Simulation summary

Within EAM (force field), Co3Cu2NiAl6 in Pm is found to have a volume of 13.3 Å³ per atom.
Within HSE, orthorhombic ordered In$_{0.75}$Al$_{0.25}$P$_{0.5}$As$_{0.5}$ in Fmm2 is found to have a volume of 25.5 Å³ per atom.
Within PET-OMAD-S (machine-learned potential), orthorhombic Pd$_3$Te$_2$ in Cmcm is found to have a volume of 19.4 Å³ per atom.
Within r²SCAN, tetragonal Pd$_4$Cd$_5$ in I4/mmm is found to have a volume of 17.5 Å³ per atom.
Within r²SCAN, tetragonal Mg$_2$Rh$_2$Al in P4/mbm is found to have a volume of 16.4 Å³ per atom.
monoclinic ordered CuSnAs$_{0.5}$PSb$_{0.5}$ in C2 was studied in GGA-PBEsol, where its volume equals 23.2 Å³ per atom.
tetragonal Ta$_5$Se$_4$ in I4/m was studied in GGA-PBEsol, where its volume equals 18.1 Å³ per atom.
Within GGA-PBEsol, NbV2B6 in R-3m is found to have a volume of 8.2 Å³ per atom.
tetragonal SrMg$_6$AlIn in P4mm was studied in GGA-PBEsol, where its volume equals 24.6 Å³ per atom.
Within r²SCAN, rhombohedral Y$_2$NO in R-3m is found to have a volume of 14.2 Å³ per atom.
monoclinic Au$_4$Ag$_2$LiCd$_2$ in Cm was studied in r²SCAN, where its volume equals 17.6 Å³ per atom.
Within r²SCAN, orthorhombic ordered Cs$_2$BaCl$_2$I$_{0.5}$Br$_{1.5}$ in Amm2 is found to have a volume of 47.2 Å³ per atom.
Within MACE-MPA-0 (machine-learned potential), trigonal MgHgBeS$_3$ in P3m1 is found to have a volume of 21.5 Å³ per atom.
Ti2Nb3MoSi2 in C2 was studied in GGA-PBEsol, where its volume equals 15.4 Å³ per atom.
Within MACE-MPA-0 (machine-learned potential), Sc8Sn3Bi in I4mm is found to have a volume of 24.2 Å³ per atom.
NbPdGe in Pnma was studied in HSEsol, where its volume equals 15.4 Å³ per atom.
cubic TiPdNiAl in F-43m was studied in r²SCAN, where its volume equals 13.8 Å³ per atom.
Within HSE, orthorhombic Mg$_2$MnGaN$_4$ in Pmn2$_1$ is found to have a volume of 11.6 Å³ per atom.
MnFe3Ni in I4mm was studied in GGA-PBEsol, where its volume equals 10.8 Å³ per atom.
monoclinic Ba$_2$ZnAsSb in P2$_1$/m was studied in r²SCAN, where its volume equals 35.3 Å³ per atom.
Within PET-MAD-S 1.6 (machine-learned potential), monoclinic Mg$_2$AgInS$_4$ in Cm is found to have a volume of 23.6 Å³ per atom.
hexagonal hafnium(II) oxide (HfO) in P-62m was studied in r²SCAN, where its volume equals 12.4 Å³ per atom.
Within PET-OMat-S (machine-learned potential), tetragonal MoPt$_8$ in I4/mmm is found to have a volume of 15.5 Å³ per atom.
Within r²SCAN, rhombohedral KHfTe$_2$ in R3m is found to have a volume of 31.2 Å³ per atom.
tetragonal ordered Hg$_{0.75}$Zn$_{0.25}$Se in I-42m was studied in r²SCAN, where its volume equals 27.6 Å³ per atom.
Within optB86b-vdW, orthorhombic Nb$_2$Ru in Fmmm is found to have a volume of 16.6 Å³ per atom.
Ag3InSn2 in Cmcm was studied in r²SCAN, where its volume equals 22.4 Å³ per atom.
monoclinic Y$_2$TiMnGa$_2$B in Cm was studied in MACE-MPA-0 (machine-learned potential), where its volume equals 18.7 Å³ per atom.
Within MACE-MPA-0 (machine-learned potential), SrLaNiO4 in I4mm is found to have a volume of 13.3 Å³ per atom.
Within MACE-MPA-0 (machine-learned potential), ZrCrAlC in P-6m2 is found to have a volume of 13.8 Å³ per atom.
Within MACE-MPA-0 (machine-learned potential), hexagonal Cr$_4$AuGaC$_2$ in P-6m2 is found to have a volume of 11.6 Å³ per atom.
monoclinic ordered Zr$_{0.25}$Ti$_{0.75}$CoGe in Cm was studied in PET-OMat-S (machine-learned potential), where its volume equals 14.6 Å³ per atom.